First-principles data

## ZrSn2Se4Te2 [#164]
r2SCAN+D3(BJ) results
density of states within about 0.2 eV of the Fermi energy: 0.169 states/eV per atom

## CuRu4 [#71]
GGA-PBEsol results
average volume per atom: 13.0 A^3/atom

## In8IrCu3 [#221], pressure: 3 GPa
HISS results
average volume per atom: 20.3 A^3/atom

## Sn2Mg4STe5 [#156]
HSE03+SOC results
remark: doubtful: the gap is so narrow that the bands may be crossed or inverted
computed VBM–CBM gap: 0.06 eV